[r2SCAN+rVV10] Nb2O3Br4 [C2]: formation energy = -1.91 eV per atom
[DFT (r2SCAN)] apatite-type barium chloroarsenate: formation energy = -2.57 eV per atom
[r2SCAN+D4] CdSb4Se7 [P-3m1]: formation energy = -0.34 eV per atom
[DFT-PBEsol] LiSr2Pt2 intermetallic [Immm]: formation energy = -0.68 eV per atom
[DFT-PBEsol] Sr2PdGa3 intermetallic [P-6m2]: formation energy = -0.57 eV per atom
[DFT (r2SCAN)] YAuSn intermetallic [P6_3mc], spin-restricted: formation energy = -0.91 eV per atom
[DFT (r2SCAN)] HfZr2Co intermetallic [Cmcm]: formation energy = -0.14 eV per atom
[DFT (r2SCAN)] Zn2GaSbN4 [I-4]: formation energy = -0.16 eV per atom
[r2SCAN+rVV10] Li2SiAs2 [I-42d]: formation energy = -0.50 eV per atom
[DFT (r2SCAN)] Al5Zr19N24 (aluminum zirconium nitride) [P3m1]: formation energy = -1.83 eV per atom
[r2SCAN+rVV10] LiTh2N3 (lithium thorium nitride) [Immm]: formation energy = -1.59 eV per atom
[r2SCAN+rVV10] AgAu3O6 (silver gold oxide) [Pc]: formation energy = -0.16 eV per atom